Computed values

crystal & space group & functional & G$_{VRH}$ [GPa] & VRH-averaged elastic modulus E [GPa] & ν (Hill average) & longitudinal sound speed in the polycrystalline material [km s⁻¹] & transverse acoustic velocity v$_T$ in polycrystalline form [km s⁻¹] & Θ$_D$ (elastic) [K] \\
\hline
CoRuAg$_{14}$ & Cmmm, no. 65 & PET-OMat-S (machine-learned potential) & 27.24 & 74.69 & 0.371 & 3.627 & 1.643 & 213.8 \\